According to PBEsol + non-self-consistent spin-orbit coupling on rescaled r2SCAN geometries, a free-standing 1.41 nm thick (112) film of Al3Hf in I4/mmm (D022 structure, 6 atomic layers, 300 K, current along [11-1]) (remark: not checked against measurements) has a ballistic conductance per unit width G/W of 6.30 G₀/nm, a ballistic conductance per unit cross-sectional area of 0.347 ×10¹⁵ S/m², a per-area ballistic conductance ratio (G/A)/(G/A)_bulk of 0.723 and a conductivity relative to bulk at the same constant relaxation time of 0.408.
At the r2SCAN+rVV10 with HSE06 band edges level, a Ge_Te center in α-Bi₂Te₃ (on the 6c site with 3 Bi + 2 Te neighbours at a mean 3.36 Å) (remark: spin-orbit coupling matters here, and is left out; a charge may not be stable; this method missed its lab check) shows an ε(+4/−2) − Ev of 0.28 eV and an Ec − ε(+4/−2) of 0.57 eV.
At the LDA level, a bilayer of GaSe-type Ga2SSe (S-Ga-Ga-Se from the bottom) on H-MoTe2 sliding from AbA BccB to AbA CaaC stacking (sites lettered from the bottom, anions in capitals, strained to a common lattice) (remark: not checked against measurements) shows a peak interlayer shear stress (out of AbA BccB stacking) of 556 MPa.
At the HSE06 level, the (Fe_Ga + V_Ga) complex in hexagonal GaN (in its lowest form at each charge) (remark: the spin is unsure; not checked against measurements) shows a relaxation volume of the defect with charge 0 of 3.6 Å³, a slope of the defect formation energy versus biaxial strain in the (001) plane (tensile positive) for charge state 0 of -82 meV/%, a lowest slope of formation energy vs. tensile strain among defect orientations, uniaxial stress along [100], charge 0 of -30 meV/% and a highest slope of formation energy vs. tensile strain among defect orientations, uniaxial stress along [100], charge 0 of -23 meV/%.
According to RPBE, intergranular diffusion of N along the Σ9 (221)[11̄0] symmetric tilt boundary in fcc Ir (remark: the same calculation in r2SCAN missed its lab check) has a relative energy of substitutional N, referenced to the most stable N state there of 0.31 eV and an excess energy of N on an interstitial site over the most favorable N configuration there of 0.00 eV.
According to rev-vdW-DF2, the band of the Si-H stretch of SiH2 bonded to N and O (the higher in wavenumber of 2 such; one mode per cell) at the reacting site before the step O-H* + O-SiH2(NHtBu)* → (O)2SiH2* + tBuNH2 (earlier: SiH2(NHtBu)2 binds at O-H and loses NHtBu as tBuNH2) on amorphous InGaZnO₄ surface carrying 6.9 × 10¹⁴ OH/cm² (1.2 nm² cell) (remark: not checked against measurements; one small patch, and a learned potential made the glass) has a per-cell infrared absorption intensity for light polarized normal to the surface of 30 km/mol.
According to PBEsol on HSE06 geometries, the (Be_Al + Ti_Al) complex in wurtzite AlN in P6₃mc (charge -1, spin 1/2, about Cs symmetry, nucleus: N with 3 Al at 1.87 Å and 1 Ti at 2.14 Å, 2.14 Å from the atom with the most spin) has an isotropic hyperfine parameter A_iso of ¹⁴N of -3.45 MHz, a ¹⁴N anisotropic hyperfine constant b (A∥ = a + 2b) of 1.10 MHz, a ¹⁴N nuclear quadrupole coupling constant of 0.24 MHz and a Voronoi spin population of the atom of 0.033 electrons.
According to r2SCAN+rVV10 on rescaled r2SCAN geometries, S at a vacancy trap on the Si sublattice of TiSi₂ in Cmcm (the lowest of the inequivalent Si sites, S next to 8 Si and 4 Ti) (remark: not checked against measurements; includes the vacancy's move to another kind of site) has a vacancy trapping energy of interstitial sulfur neglecting zero-point energy (positive when trapping is favorable) of 4.83 eV and an Eb(S–vacancy) for interstitial S (positive = bound, incl. r²SCAN ZPE) of 4.86 eV.